Task: estimate the LAK on r2SCAN geometries result for a Zn atom (bonded to 4 O; 2.52 Å from the defect) at interstitial H (charge -1; as a hydroxyl; nearest metals Ga at 2.5 Å, Zn at 2.5 Å, In at 2.7 Å, Zn at 3.0 Å and In at 3.1 Å) in amorphous InGaZnO4 of low density (5.24 g/cm³) (remark: such values missed their lab check; a learned potential made the glass; it may ionize in a larger cell; metals trap two of the electrons, and in HSE06 such forms are almost never as stable as charge +1; includes a lasting rearrangement of the glass).
Answer: nuclear quadrupole coupling constant C_Q of ⁶⁷Zn 26.9 MHz